Computed values

HfCuF7 (P2_1), double counting: following, kelvin: 600 | r2SCAN+DMFT at 600 K with no U on the anions | magnetic ions' share of the states at the poorer edge of the gap by DMFT, taken as 0 if there is no gap or a wide band sets it 24 %
Sn11Mg4Te16 (P4/mmm) | r2SCAN+rVV10 | shear modulus 23 GPa | Young's modulus 60 GPa
VCs3S4 (Pnma) | r²SCAN | bulk modulus 17 GPa
stillwellite-type BaBAsO5 (10-10) surface | r²SCAN | ionization potential 7.0 eV